We ran PBEsol on HSE06 geometries on the Si-Sn pair (Si_Hf–Sn_Hf) in baddeleyite-type hafnium(IV) oxide (charge -1, spin 1/2, about C1 symmetry, nucleus: Sn with 6 O at 2.05 to 2.44 Å, part of the defect and with the most spin) (remark: this charge is never the stable one) and found that its ∫(ρ↑ − ρ↓) dV over the atom's Voronoi cell is 0.361 electrons.
When the Be-Cl pair (Be_Si–Cl_C) in 4H-carborundum (4H polytype, charge 0, spin 1/2, on the hexagonal site of C and the quasi-cubic site of Si, about C1 symmetry, nucleus: Si with 3 C at 1.83 Å, 1 Cl at 2.50 Å and 3 Si at 2.63 to 2.65 Å, with the most spin) is calculated with r2SCAN on HSE06 geometries, the ∫(ρ↑ − ρ↓) dV over the atom's Voronoi cell is 0.319 electrons.